Calculated properties

At the HSE06 hybrid DFT level, Be migration by the interstitial mechanism in SiGe (ordered zinc-blende, charge +2) shows a migration energy barrier for 3D percolation of 0.06 eV.
According to r2SCAN meta-GGA, Asᵢ diffusion in germanium (1+ charge state) has a migration energy barrier for 3D percolation of 0.20 eV.
According to r2SCAN meta-GGA, Oᵢ diffusion in aluminum nitride (neutral charge state) has a migration energy (Em) for three-dimensional transport of 1.76 eV.
According to r2SCAN on a learned potential's paths, Ag migration by the vacancy mechanism in Ag2GeS3 (Cmc21) (charge: 1, path: the easiest) has a migration barrier of 0.30 eV.
According to HSE06 hybrid DFT, Zrᵢ diffusion in 3C-silicon carbide (4+ charge state) (remark: In r2SCAN a form with the displaced host atom further from the guest, or the host further rearranged, lies up to 0.5 eV below the lowest compact form; this method missed its lab check) has a migration energy barrier for 3D percolation of 2.85 eV.
According to HSE06 on a learned potential's paths, Ag diffusion via vacancies in Ag₂MgSiTe₄ (I4̄2m) (ion charge: 1, path: the easiest) has a migration barrier of 0.68 eV.
According to CCSD(T) embedded in RPA+, Y diffusion via vacancies in rhombohedral yttrium oxyfluoride (3- charge state) (remark: not checked against measurements) has an E_mig for one 3.80 Å hop (second-shortest jump length) of 3.45 eV.
At the HSE06 hybrid DFT level, Cs diffusion via vacancies in rock-salt cesium fluoride (1- charge state) shows a single-hop diffusion barrier at the shortest hop distance of 4.25 Å of 0.65 eV.